DFT results

BaPbTi2O6 [P4/mmm] | DFT-PBEsol | calculated smallest direct gap: 1.911 eV
Na2HCl [R-3m] | GW (G₀W₀@PBE) | calculated smallest direct gap: 6.636 eV